DFT results

GGA-PBE gives SnSi7C8 (P3m1, no. 156) an enthalpy of formation of -0.1 eV/atom.

PBE+U gives CsMn4O8 (I4/m, no. 87) an enthalpy of formation of -1.9 eV/atom.

GGA-PBEsol predicts that Sc2GaN3 (C2/m, no. 12) has an enthalpy of formation of -1.4 eV/atom.

PET-OMat-S (machine-learned potential) predicts that Cu5NiSn2 (Pmm2) has an enthalpy of formation of 0.0 eV/atom.